Calculated properties

- AlNiY (#189): r²SCAN absorptive part of the interband relative permittivity at 3 eV 13, absorptive part of the interband relative permittivity at 5 eV 6.7